Simulation summary

r²SCAN+rVV10 run on a free-standing (101) film of 6 cation layers cut from tetragonal (P42/nmc) Hf0.5Zr0.5O2, indexed on a 3.6 × 3.6 × 5.2 Å cell, Hf and Zr in alternate planes, bare, doped with 2 Dy for Hf and 1 O vacancy per 45 Å² cell, dopants in the outermost cation layer (remark: this method missed its lab check; the doped film is only metastable; the doped film is only metastable with the dopants in the middle; includes a rearrangement of a face with the dopants in the middle) finished: segregation energy from the film's middle (negative if favorable) = -0.633 eV per Dy